First-principles data

La2ZnO4 [No. 62] was studied in r²SCAN, where its constant-volume specific heat (Cv, 298 K) equals 0.362 J g⁻¹ K⁻¹.

Cd2Si2As3P [C2] was studied in r²SCAN, where its constant-volume specific heat (Cv, 298 K) equals 0.333 J g⁻¹ K⁻¹.

Within r²SCAN, CuFeS2 [No. 122] is found to have a constant-volume specific heat (Cv, 298 K) of 0.489 J g⁻¹ K⁻¹.

Within r2SCAN+U, ZnMnGeO4 [No. 62] is found to have a constant-volume specific heat (Cv, 298 K) of 0.528 J g⁻¹ K⁻¹.

Within r2SCAN+U, Mg3MnO2(BO3)2 [C2/m] is found to have a constant-volume specific heat (Cv, 298 K) of 0.803 J g⁻¹ K⁻¹.

RbVBr3 [P63cm] was studied in r2SCAN+U+rVV10, where its constant-volume specific heat (Cv, 298 K) equals 0.321 J g⁻¹ K⁻¹.

ordered CsBr0.8Cl0.2 [No. 71] was studied in r2SCAN+rVV10, where its constant-volume specific heat (Cv, 298 K) equals 0.242 J g⁻¹ K⁻¹.

Within r²SCAN, MgTa2S4 [No. 44] is found to have a constant-volume specific heat (Cv, 298 K) of 0.297 J g⁻¹ K⁻¹.

Within r2SCAN+rVV10, CdCl2 [R-3m] is found to have a constant-volume specific heat (Cv, 298 K) of 0.388 J g⁻¹ K⁻¹.

BaBe2(BO3)2 [No. 70] was studied in r²SCAN, where its constant-volume specific heat (Cv, 298 K) equals 0.576 J g⁻¹ K⁻¹.

Within r2SCAN+U, Rb2KNi2F7 [No. 139] is found to have a constant-volume specific heat (Cv, 298 K) of 0.583 J g⁻¹ K⁻¹.

Within r²SCAN, Cu2GaAlSe4 [No. 82] is found to have a constant-volume specific heat (Cv, 298 K) of 0.345 J g⁻¹ K⁻¹.

ZnSeO4 [No. 63] was studied in r²SCAN, where its constant-volume specific heat (Cv, 298 K) equals 0.528 J g⁻¹ K⁻¹.

InGaN2 [I-42d] was studied in r²SCAN, where its constant-volume specific heat (Cv, 298 K) equals 0.348 J g⁻¹ K⁻¹.

Within r²SCAN, M-type LuTaO4 is found to have a constant-volume specific heat (Cv, 298 K) of 0.270 J g⁻¹ K⁻¹.

orthorhombic LiTiO(PO4) was studied in r²SCAN, where its constant-volume specific heat (Cv, 298 K) equals 0.803 J g⁻¹ K⁻¹.

Al4TiO8 [No. 12] was studied in r²SCAN, where its constant-volume specific heat (Cv, 298 K) equals 0.748 J g⁻¹ K⁻¹.

CoBr2·2H2O [No. 12] was studied in r2SCAN+U+rVV10, where its constant-volume specific heat (Cv, 298 K) equals 0.587 J g⁻¹ K⁻¹.

Within r2SCAN+rVV10, CsAuS [No. 63] is found to have a constant-volume specific heat (Cv, 298 K) of 0.196 J g⁻¹ K⁻¹.

Within r2SCAN+rVV10, Ba2YAg5Se6 [No. 12] is found to have a constant-volume specific heat (Cv, 298 K) of 0.247 J g⁻¹ K⁻¹.

Li2MgBr4 [No. 65] was studied in r²SCAN, where its constant-volume specific heat (Cv, 298 K) equals 0.464 J g⁻¹ K⁻¹.

K4MnMo4O15 [P-3] was studied in r2SCAN+U, where its constant-volume specific heat (Cv, 298 K) equals 0.555 J g⁻¹ K⁻¹.

Within r²SCAN, Ca2CuZn2P3 [No. 194] is found to have a constant-volume specific heat (Cv, 298 K) of 0.499 J g⁻¹ K⁻¹.

Within r²SCAN, CaLaAl3O7 [No. 35] is found to have a constant-volume specific heat (Cv, 298 K) of 0.569 J g⁻¹ K⁻¹.